Computed values

formula	symmetry	theory	μ0M [T]	spin polarization P at the Fermi energy [%]
Mg6CrS8	Fm-3m	r2SCAN	0.10	61